Simulation summary

AlBN$_2$ [P$\bar{4}$m2] | DFT (PBE) | computed band gap: 3.1 eV
InAlNSb [P3m1] | HSE03 | computed band gap: 0.0 eV